DFT results

Crystal; Symmetry; Case; observed; Theory; Remark; Energy of formation [eV/atom]
SrPtAuSn2; P4/nmm; -; -; r²SCAN+rVV10; doubtful: it includes the strain energy of another functional's geometry; -0.8
Sr3Au2Sn; P4/mmm; -; -; PET-OMat-S (machine-learned potential); -; -0.7
Mg2Cd4TeSe5; P1; -; -; HSE06; -; -0.9
Na2ScSbSe4; P2/m; -; -; PET-OMat-S+D3(BJ) (machine-learned potential); -; -1.1
MgAu7Al2; I4/mmm; -; -; r2SCAN; -; -0.4
orthorhombic silver gallium selenide; -; -; AgGaSe2 (I-42d): formation enthalpy -239.4 kJ/mol (298 K, EMF); r²SCAN+SOC; doubtful: it includes the strain energy of another functional's geometry; -0.5
Sc2LiAl2; P4/mbm; -; -; PET-OMAD-S (machine-learned potential); -; -0.2
RuCo2Al3; P4/mmm; -; -; MACE-MPA-0 (machine-learned potential); -; -0.6
CsRbH2Cl4; I422; -; -; PET-OMat-S (machine-learned potential); -; -1.4
Hf2AsP; R3m; -; -; PET-OMAD-S (machine-learned potential); -; -1.2
Pd8SbSe2; C2/m; -; -; vdW-DF2; doubtful: it includes the strain energy of another functional's geometry; 0.0
HfTa2TiSe8; Cm; free-standing 2D crystal, 1L; -; r²SCAN+SOC; doubtful: it includes the strain energy of another functional's geometry; -1.1
TiCoAl; P63/mmc; -; -; r2SCAN; -; -0.5
ScIrGa; P-62m; -; -; r²SCAN+SOC; -; -0.9
Zr3Rh2NiGa3; P-62m; -; -; PBEsol; -; -0.8
CdHg5S2Se2Te2; C2; -; -; r2SCAN; doubtful; -0.3